Computed values

According to r²SCAN, ZnRhTa in P6₃/mmc has a permittivity at 633 nm (ε1) of -0.73 and a permittivity at 633 nm (ε2) of 23.